Simulation summary

1. CaPb2RuO6 (P2_1/c): r²SCAN incompressibility 119 GPa